{"formula": "LiHfRhSn", "sg": "F-43m", "xc": "DFT (r2SCAN)", "reciprocal of the direction-averaged inverse hole effective mass [m₀]": 0.557}
{"formula": "YScAlN3", "sg": "P3m1", "case": "-0.8% axial strain in the [1-100] direction", "xc": "SCAN0", "computed direct gap Eg,dir [eV]": 3.636}
{"formula": "CdGaAlSSe3", "sg": "P1", "xc": "WC", "effective mass of electrons [m₀]": 0.18}
{"formula": "Ti4In", "sg": "Immm", "xc": "DFT (r2SCAN)", "volume [Å³/atom]": 18.1}
{"formula": "WMo8", "sg": "I4/mmm", "case": "biaxial ε∥ = +1.2%, (100) plane", "xc": "DFT (r2SCAN)", "remark": "without LO-TO splitting", "highest phonon wavenumber at q = 0 (without LO–TO splitting) [cm^-1]": 265}
{"formula": "Ti6Nb2PdPt3", "sg": "I4mm", "xc": "optB88-vdW", "computed E_gap [eV]": 0.00}
{"formula": "CdPbO3", "sg": "R-3", "xc": "SevenNet-0 (machine-learned potential)", "volume [Å³/atom]": 14.7}
{"formula": "LuAlSi2O7", "sg": "C2", "xc": "DFT (PBEsol)", "remark": "doubtful", "reciprocal of the direction-averaged inverse hole effective mass [m₀]": 3.001}
{"formula": "Zr2Hf2CoIrSi4", "sg": "C222", "case": "on the lattice of Zr2Ta2CoIrSi4", "xc": "DFT (r2SCAN)", "computed E_gap [eV]": 0.00}
{"formula": "Ba3CaSe4", "sg": "P4/mmm", "case": "-3% axial strain in the [110] direction", "xc": "DFT (PBEsol)", "lowest ω_opt(Γ) (< 0 if imaginary) [cm^-1]": 36.80, "ε∞ (isotropic average)": 5.680, "n∞ (orientational average)": 2.383}
{"formula": "BaSr3H4N4", "sg": "Imm2", "xc": "r²SCAN+D4", "remark": "without LO-TO splitting", "highest phonon wavenumber at q = 0 (without LO–TO splitting) [cm^-1]": 3278}
{"formula": "Ta2W2Re", "sg": "I4mm", "xc": "PET-OMAD-S (machine-learned potential)", "G_VRH [GPa]": 99.85, "polycrystalline Young's modulus (Hill) [GPa]": 265.3, "elastic tensor component C11 [GPa]": 386.9, "elastic tensor component C12 [GPa]": 200.7, "elastic tensor component C13 [GPa]": 189.9, "elastic tensor component C33 [GPa]": 382.6}